Si vacancy defect near the (111) Si/SiO2 interface, 4.7 Å from interface 2 into the Si, bonded to 4 Si atoms by HISS (remark: one site in one model; one charge is only metastable; a nearby site is lower; a lower state of another sort isn't counted; includes a wider rearrangement of the stack; its rebonding leaves an atom further out short of a bond; not converged with the cell's size; the same calculation in HSE06 missed its lab check) => thermodynamic transition level ε(+2/+1) relative to the Si valence band maximum -0.21 eV
vacant O site near the junction of HfSiO4 with the (001) surface of Si, 1.2 Å into amorphous HfSiO4 from interface 2, the lower Si(001) face against HfSiO4, site bonded to 1 Hf + 1 Si by HSE06 (remark: one site in one model; one charge is only metastable; this method missed its lab check) => thermodynamic transition level ε(+1/0) relative to the Si valence band maximum -0.31 eV, trap depth below the Si conduction band, +1/0 transition 1.44 eV, E(+1/0) − EV, with EV of amorphous HfSiO4 2.99 eV, (+1/0) charge transition level below the CBM of amorphous HfSiO4 2.91 eV